First-principles data

Cs3Ac2ScS6 [No. 12] | r²SCAN+rVV10 | nearest neighbours (Sc–S) 2.68 Å | nearest neighbours (Ac–S) 2.98 Å | nearest neighbours (Cs–S) 3.44 Å